{"compound": "SrAgSbS₃", "space_group": "P2₁/m", "method": "r²SCAN shifted to the HSE06 gap", "long-wavelength refractive index": 2.84, "electronic dielectric constant": 8.08, "refractive index at 589 nm": 3.24, "static electronic birefringence": 0.169, "birefringence (λ = 589 nm)": 0.286, "direct-transition absorption onset at α = 1 × 10⁴ cm⁻¹ [eV]": 2.04}
{"compound": "KGaTe3", "space_group": "P1", "method": "r²SCAN+rVV10 shifted to the HSE06 gap", "long-wavelength refractive index": 2.56, "electronic dielectric constant": 6.55, "refractive index at 589 nm": 3.00, "static electronic birefringence": 0.425, "birefringence (λ = 589 nm)": 0.668, "direct-transition absorption onset at α = 1 × 10⁴ cm⁻¹ [eV]": 2.18}
{"compound": "K₄Ac₃PuO₈", "space_group": "R3̄m", "method": "r²SCAN shifted to the HSE06 gap", "long-wavelength refractive index": 1.85, "electronic dielectric constant": 3.43, "refractive index at 589 nm": 1.90, "static electronic birefringence": 0.105, "birefringence (λ = 589 nm)": 0.134, "direct-transition absorption onset at α = 1 × 10⁴ cm⁻¹ [eV]": 2.58}
{"compound": "C₁₆H₁₆N₂", "space_group": "Cc", "method": "r²SCAN+rVV10 shifted to the HSE06 gap", "long-wavelength refractive index": 1.81, "electronic dielectric constant": 3.27, "refractive index at 589 nm": 1.87, "static electronic birefringence": 0.195, "birefringence (λ = 589 nm)": 0.245, "Abbe number V_d": 17}
{"compound": "CsRuHBr₆", "space_group": "P1̄", "method": "r²SCAN+rVV10 shifted to the HSE06 gap", "long-wavelength refractive index": 2.29, "electronic dielectric constant": 5.23, "refractive index at 589 nm": 2.86, "static electronic birefringence": 0.395, "birefringence (λ = 589 nm)": 1.323, "direct-transition absorption onset at α = 1 × 10⁴ cm⁻¹ [eV]": 1.76}
{"compound": "La₂Pt₂O₇", "space_group": "Fd3̄m", "method": "r²SCAN shifted to the HSE06 gap+SOC", "long-wavelength refractive index": 2.41, "electronic dielectric constant": 5.83, "refractive index at 589 nm": 2.54, "direct-transition absorption onset at α = 1 × 10⁴ cm⁻¹ [eV]": 3.00, "computed E_onset − E_g [eV]": 0.57, "direct-transition absorption onset at α = 10 × 10⁴ cm⁻¹ [eV]": 3.91}
{"compound": "C₂H₈Br₃CdN", "space_group": "P2₁/c", "method": "r²SCAN+rVV10 shifted to the HSE06 gap", "long-wavelength refractive index": 1.78, "electronic dielectric constant": 3.18, "refractive index at 589 nm": 1.82, "static electronic birefringence": 0.042, "birefringence (λ = 589 nm)": 0.046, "Abbe number V_d": 31}
{"compound": "ZnScGaO₄", "space_group": "Imma", "method": "r²SCAN shifted to the HSE06 gap", "long-wavelength refractive index": 1.93, "electronic dielectric constant": 3.74, "refractive index at 589 nm": 1.97, "static electronic birefringence": 0.027, "birefringence (λ = 589 nm)": 0.029, "Abbe number V_d": 39}